Computed values

GGA-PBE predicts that beta-quartz SiO2 (under biaxial strain of -1.2% in the (0001) plane) has a lattice constant a of 5.046 Å, a lattice constant c of 5.667 Å, a density of 2.395 g/cm³, a mean distance to the nearest neighbour of 1.620 Å, a shortest distance from O to its first shell of neighbours of 1.620 Å and a longest distance from O to its first shell of neighbours of 1.620 Å. Experiment gives unstrained SiO2 (high quartz (hexagonal), P6222) a = 5.01, c = 5.47 Å (high-temperature form). Experiment gives unstrained SiO2 (β-quartz, P6222) a density of 2.53 g/cm³.
GGA-PBEsol predicts that Ga5P2As2Sb (Cm) (under biaxial strain of -4.5% in the (001) plane) has a lattice constant a of 12.67 Å, a lattice constant b of 3.822 Å, a lattice constant c of 9.857 Å, a density of 5.309 g/cm³, a mean distance to the nearest neighbour of 2.358 Å and a shortest distance from As to its first shell of neighbours of 2.398 Å.